{"formula": "Y8As4P3S", "sg": "R-3m", "case": "Sb substituting for P, 1 in 6", "xc": "OFR2", "average DOS within approximately ±0.4 eV of the Fermi level [states/eV per atom]": 0.172}
{"formula": "Ru2CoAg", "sg": "P3m1, no. 156", "case": "(11-20) surface, 4.0 Å thick film", "xc": "r2SCAN", "remark": "doubtful", "surface energy σ [J m-2]": 2.24}
{"formula": "ZrTiN", "sg": "Pmmn, no. 59", "case": "(100) surface, 9.5 Å thick film", "xc": "HISS", "remark": "doubtful: it includes the strain energy of another functional's geometry", "surface energy σ [J m-2]": 2.58}
{"formula": "YTi2Co3", "sg": "P4/mmm, no. 123", "case": "(110) surface, 6.3 Å thick film", "xc": "HSE06", "remark": "doubtful", "average DOS within approximately ±0.2 eV of the Fermi level [states/eV per atom]": 0.678}
{"formula": "MgAl2O4", "sg": "Cmcm", "case": "Ti substituting for Mg, 1 in 6", "xc": "HSE06", "length of lattice vector a [angstrom]": 2.781, "lattice parameter b [angstrom]": 9.198, "lattice parameter c [angstrom]": 9.379, "mean dopant-site bond length (CN = 6) [angstrom]": 2.172, "atomic volume change ΔΩ/Ω0 [%]": 0.948}
{"formula": "V2SnO6", "sg": "P-31m, no. 162", "case": "(11-20) surface, 4.9 Å thick film", "xc": "SevenNet-l3i5 (machine-learned potential)", "surface energy σ [J m-2]": 0.91}
{"formula": "FeBi2", "sg": "I4/mcm, no. 140", "case": "(101) surface, 8.7 Å thick film", "xc": "PBEsol", "magnetic moment per atom [μB/atom]": 0.77}
{"formula": "LaAg2Al2", "sg": "I4/mmm, no. 139", "case": "(100) surface, 9.0 Å thick film", "xc": "HSE06", "average DOS within approximately ±0.2 eV of the Fermi level [states/eV per atom]": 0.556}
{"formula": "Cs2PdHgCl6", "sg": "I4/mmm, no. 139", "case": "(100) surface, 14.8 Å thick film", "xc": "PBEsol", "conduction band minimum below the vacuum level [eV]": 4.96}
{"formula": "Ni3V2O8", "sg": "Cmce", "case": "Ir substituting for V, 1 in 4", "xc": "HSE06", "substitution energy E_sub [eV]": 8.70}
{"formula": "WB4 (tungsten tetraboride)", "sg": "P6_3/mmc, no. 194", "case": "(10-10) surface, 7.6 Å thick film", "xc": "HSE06", "workfunction [eV]": 5.39}
{"formula": "TaMoSe2Te2", "sg": "P3m1", "xc": "rVV10", "length of lattice vector a [angstrom]": 3.546, "lattice parameter c [angstrom]": 27.20}
{"formula": "Mg5Zn4Al4", "sg": "I4/m, no. 87", "xc": "PBEsol", "remark": "without LO-TO splitting", "ω_max(Γ) [cm^-1]": 289}
{"formula": "CrIr8", "sg": "I4/mmm, no. 139", "case": "Au substitutional on Ir (next to 1 Cr and 11 Ir), on 1 of 24 sublattice sites", "xc": "PBEsol", "substitution energy E_sub [eV]": 1.14}
{"formula": "Dy2IrRu3Si4", "sg": "C222", "xc": "r2SCAN", "average DOS within approximately ±0.4 eV of the Fermi level [states/eV per atom]": 0.738, "spin polarization near EF [%]": -44.14, "largest atomic spin magnetic moment [μ_B]": 4.663}
{"formula": "Zr5Pb3P", "sg": "P6_3/mcm, no. 193", "case": "neutral Pb vacancy defect, 36 atoms per supercell", "xc": "PBEsol", "average DOS within approximately ±0.4 eV of the Fermi level [states/eV per atom]": 0.640}
{"formula": "SnSi3C", "sg": "R3m, no. 160", "case": "(11-20) surface, 5.5 Å thick film", "xc": "r2SCAN", "workfunction [eV]": 4.61}
{"formula": "TiRu3Al2", "case": "thin (010)-oriented layer, ~13 Å thick ({110} of the parent cubic lattice), outermost Al replaced by Ge", "xc": "PBEsol", "average DOS within approximately ±0.2 eV of the Fermi level [states/eV per atom]": 0.549}
{"formula": "Ti4N", "sg": "Cmmm, no. 65", "case": "C substitutional on N, on 1 of 6 sublattice sites", "xc": "r2SCAN", "average DOS within approximately ±0.4 eV of the Fermi level [states/eV per atom]": 0.791}
{"formula": "Ru3PtAl4", "sg": "Pmmm, no. 47", "case": "Si substitutional on Al (next to 6 Al and 8 Ru), on 1 of 16 sublattice sites", "xc": "r2SCAN", "length of lattice vector a [angstrom]": 3.032, "lattice parameter b [angstrom]": 4.189, "lattice parameter c [angstrom]": 8.407, "mean dopant-site bond length (CN = 14) [angstrom]": 2.743, "atomic volume change ΔΩ/Ω0 [%]": -0.613}
{"formula": "Ti4Nb3", "sg": "P2_1/m, no. 11", "case": "neutral Ti-on-Nb antisite (site 1 of 3), supercell of 28 atoms, under niobium-rich conditions", "xc": "PBEsol", "E_form [eV]": 0.04}
{"formula": "ZrGaSe", "sg": "P4/nmm, no. 129", "case": "(100) surface, 7.3 Å thick film", "xc": "PBEsol", "workfunction [eV]": 4.42}
{"formula": "Ba10Sr5O14Br", "sg": "C2, no. 5", "xc": "r2SCAN", "length of lattice vector a [angstrom]": 12.79, "lattice parameter b [angstrom]": 11.69, "lattice parameter c [angstrom]": 9.492}
{"formula": "H2InAsO5", "sg": "P-1, no. 2", "case": "Si substitutional on As, on 1 of 4 sublattice sites", "xc": "PBEsol", "remark": "doubtful", "calculated widest band gap in the vicinity of the Fermi level [eV]": 2.295}
{"formula": "ordered Zr0.625Ti0.375N", "sg": "Cmm2, no. 35", "case": "Mo substitutional on Zr (site 1 of 4), on 1 of 10 sublattice sites", "xc": "r2SCAN", "average DOS within approximately ±0.4 eV of the Fermi level [states/eV per atom]": 0.365}
{"formula": "In3BiTe4", "sg": "I4/mmm, no. 139", "case": "neutral Te vacancy defect (next to 2 Bi and 4 In), 32-atom host supercell, chemical potentials taken from the elemental phases", "xc": "r2SCAN+SOC", "remark": "doubtful: it includes the strain energy of another functional's geometry", "E_form [eV]": 1.38}
{"formula": "Sc2FeAl4Ge2", "sg": "I4/mmm, no. 139", "case": "(100) surface, 6.0 Å thick film", "xc": "r2SCAN", "average DOS within approximately ±0.2 eV of the Fermi level [states/eV per atom]": 0.553}
{"formula": "TaSnSe2", "sg": "P6_3/mmc, no. 194", "case": "(11-20) surface, 6.8 Å thick film", "xc": "HSE06", "calculated bandgap [eV]": 0.00}
{"formula": "Hf2TiO6", "sg": "P42/mnm", "case": "(001) surface, 9.4 Å film", "xc": "PBEsol", "surface energy σ [J m-2]": 1.87}
{"formula": "Hf3NbCN2", "sg": "Imm2, no. 44", "xc": "r2SCAN", "length of lattice vector a [angstrom]": 4.445, "lattice parameter b [angstrom]": 4.559, "lattice parameter c [angstrom]": 9.121, "theoretical density [g/cc]": 12.01, "mean nearest-neighbour distance [angstrom]": 2.205, "minimum distance between any two atoms [angstrom]": 2.147}
{"formula": "LiZnCl3", "case": "neutral Li vacancy defect in a sheet, 40-atom host supercell, chemical potentials taken from the elemental phases", "xc": "PBEsol", "E_form [eV]": 4.88}
{"formula": "HfTa4Si3", "sg": "I4/mcm, no. 140", "case": "(101) surface, 11.3 Å thick film", "xc": "PBEsol", "calculated bandgap [eV]": 0.00}